DD-PBE0 on HSE06 geometries predicts that the $\mathrm{O_{N}}$–$\mathrm{C_{Si}}$ complex in beta-silicon nitride (P6$_3$/m) (charge 0, spin 1/2, on the N site with 3 Si at a mean 1.73 Å, about Cs symmetry, nucleus: N with 1 C at 1.44 Å and 2 Si at 1.77 Å, 1.44 Å from the atom with the most spin) has an a$_{iso}$(¹⁴N) of -3.29 MHz, a ¹⁴N anisotropic hyperfine constant b (A∥ = a + 2b) of 3.89 MHz and a Voronoi spin population of the atom of 0.071 electrons.